Simulation summary

At the GFN1-xTB (tight binding) level, Ge₅Si₂C (P3m1, #156) shows a lowest zone-center optical phonon frequency (negative if imaginary) of 47.08 cm⁻¹.